First-principles data

[LAK ΔSCF on r2SCAN geometries] amorphous form of InGaZnO4, defect-free, quenched sample 1 (remark: such values missed their lab check; a learned potential made the glass): change in the mean binding-energy difference O 1s less In 3d (relative to crystalline In2O3) = 0.09 eV, change in the mean binding-energy difference O 1s less Ga 2p (relative to crystalline β-Ga2O3) = -0.28 eV, change in the mean binding-energy difference O 1s less Zn 2p (relative to crystalline ZnO) = -0.28 eV
[LAK ΔSCF on r2SCAN geometries] amorphous InGaZnO_x (In/Ga/Zn molar ratio 4/2/3), defect-free, quenched sample 4 (remark: such values missed their lab check; a learned potential made the glass): change in the mean binding-energy difference O 1s less In 3d (relative to crystalline In2O3) = 0.08 eV, change in the mean binding-energy difference O 1s less Ga 2p (relative to crystalline β-Ga2O3) = -0.34 eV, change in the mean binding-energy difference O 1s less Zn 2p (relative to crystalline ZnO) = -0.34 eV
[LAK ΔSCF on r2SCAN geometries] amorphous In-Ga-Zn oxide (In:Ga:Zn = 2:2:1), defect-free, quenched sample 4 (remark: such values missed their lab check; a learned potential made the glass): change in the mean binding-energy difference O 1s less In 3d (relative to crystalline In2O3) = 0.11 eV, change in the mean binding-energy difference O 1s less Ga 2p (relative to crystalline β-Ga2O3) = -0.21 eV, change in the mean binding-energy difference O 1s less Zn 2p (relative to crystalline ZnO) = -0.35 eV
[r2SCAN ΔSCF] amorphous In-Ga-O with In:Ga = 1:5, defect-free, quenched sample 2 (remark: such values missed their lab check; a learned potential made the glass): change in the mean binding-energy difference O 1s less In 3d (relative to crystalline In2O3) = 0.29 eV, change in the mean binding-energy difference O 1s less Ga 2p (relative to crystalline β-Ga2O3) = -0.14 eV
[HSE06 ΔSCF on r2SCAN geometries] amorphous In-Ga-Zn oxide (In:Ga:Zn = 1:4:1), defect-free, quenched sample 2 (remark: such values missed their lab check; a learned potential made the glass): change in the mean binding-energy difference O 1s less In 3d (relative to crystalline In2O3) = 0.28 eV, change in the mean binding-energy difference O 1s less Ga 2p (relative to crystalline β-Ga2O3) = -0.15 eV, change in the mean binding-energy difference O 1s less Zn 2p (relative to crystalline ZnO) = -0.07 eV
[r2SCAN ΔSCF] amorphous InGaZnO_x (In/Ga/Zn molar ratio 5/1/3), defect-free, quenched sample 1 (remark: such values missed their lab check; a learned potential made the glass): change in the mean binding-energy difference O 1s less In 3d (relative to crystalline In2O3) = -0.05 eV, change in the mean binding-energy difference O 1s less Ga 2p (relative to crystalline β-Ga2O3) = -0.59 eV, change in the mean binding-energy difference O 1s less Zn 2p (relative to crystalline ZnO) = -0.55 eV
[HSE06 ΔSCF on r2SCAN geometries] amorphous InGaZnO_x (In/Ga/Zn molar ratio 3/1/2), defect-free, quenched sample 2 (remark: such values missed their lab check; a learned potential made the glass): change in the mean binding-energy difference O 1s less In 3d (relative to crystalline In2O3) = -0.04 eV, change in the mean binding-energy difference O 1s less Ga 2p (relative to crystalline β-Ga2O3) = -0.48 eV, change in the mean binding-energy difference O 1s less Zn 2p (relative to crystalline ZnO) = -0.32 eV
[r2SCAN ΔSCF] amorphous InGaZnO_x (In/Ga/Zn molar ratio 1/3/6), defect-free, quenched sample 4 (remark: such values missed their lab check; a learned potential made the glass): change in the mean binding-energy difference O 1s less In 3d (relative to crystalline In2O3) = 0.39 eV, change in the mean binding-energy difference O 1s less Ga 2p (relative to crystalline β-Ga2O3) = -0.17 eV, change in the mean binding-energy difference O 1s less Zn 2p (relative to crystalline ZnO) = -0.25 eV